DFT results

FeZr on amorphous HfO2 was studied in DFT-r2SCAN (remark: a learned potential made the glass), where its work function of the parted electrode equals 3.35 eV and its unrelaxed work of separation equals 3.44 J/m².